Simulation summary

fluorinated monoclinic HfO2(-111), with 18.3 F per nm², after 4.6 exchanges per nm² of O for 2 F, one impact of a neutral 50 eV Ar atom, incident along the normal, aimed at a point 0.1 Å from the highest Hf atom, on a line that passes 1.35 Å from F 1.2 Å above the top and 1.67 Å from F 1.0 Å above the top, slab at 0 K, at the moment of the greatest force on the projectile by PBEsol on r2SCAN geometries (remark: not checked against measurements; one trajectory, not a mean) → potential energy change ΔE_pot from the resting slab and far-off projectile 32.93 eV
adsorbate-free buckled-dimer Si(100)-p(2×2) surface, one impact of a neutral 25 eV Ar atom, incident at 75° from the normal, on a line that passes 0.90 Å from Si at the top and 1.96 Å from Si 0.7 Å below the top, slab at 0 K, at the moment of the greatest force on the projectile by RPBE on r2SCAN geometries (remark: not checked against measurements; one trajectory, not a mean) → potential energy change ΔE_pot from the resting slab and far-off projectile 4.91 eV